First-principles data

| formula | functional | remark | computed insulator gap [eV] |
|---|---|---|---|
| GaN/Ga0.7Al0.3O1.09N0.27 interface | dielectric-dependent PBE0 | a learned potential made the glass | 4.340 |
| Si3Ge/SiO0.44N1.04 interface | dielectric-dependent PBE0 | a learned potential made the glass; this method failed its lab check | 5.788 |
| GaN/Hf0.8Er0.2O1.9 interface | dielectric-dependent PBE0 | a learned potential made the glass; 4f levels left out | 6.235 |
| InAlAs2/Al0.8Si0.2O0.36N0.83 interface | dielectric-dependent PBE0 | a learned potential made the glass; this method failed its lab check | 4.561 |
| GaN/Zr0.8Y0.2O1.63N0.18 interface | dielectric-dependent PBE0 | a learned potential made the glass | 4.767 |
| amorphous La0.7P0.3O1.8 on GaN | dielectric-dependent PBE0 | a learned potential made the glass | 6.261 |
| 4H-SiC/Si0.6Mg0.4O1.6 interface | dielectric-dependent PBE0 | a learned potential made the glass | 8.004 |
| 4H-SiC/Ga0.9Ti0.1O1.55 interface | dielectric-dependent PBE0 | a learned potential made the glass | 4.838 |
| AlGaAs2/ZrO2 interface | dielectric-dependent PBE0 | a learned potential made the glass; this method failed its lab check | 5.448 |
| GaN/Sc0.7Y0.3O1.5 interface | dielectric-dependent PBE0 | a learned potential made the glass | 5.824 |
| GaN/Lu0.7Al0.3O1.5 interface | dielectric-dependent PBE0 | a learned potential made the glass | 6.137 |
| amorphous Y0.7P0.3O1.1N0.47 on Si | dielectric-dependent PBE0 | a learned potential made the glass; this method failed its lab check | 5.288 |
| 4H-SiC/Hf0.7La0.3O1.59N0.18 interface | dielectric-dependent PBE0 | a learned potential made the glass | 5.094 |
| GaN/Lu0.6Sr0.4O0.79N0.34 interface | dielectric-dependent PBE0 | a learned potential made the glass | 3.030 |
| 4H-SiC/Ta0.6Ge0.4O2.3 interface | dielectric-dependent PBE0 | a learned potential made the glass | 6.258 |
| amorphous Mg0.9Ge0.1O1.1 on 4H-SiC | dielectric-dependent PBE0 | a learned potential made the glass | 5.743 |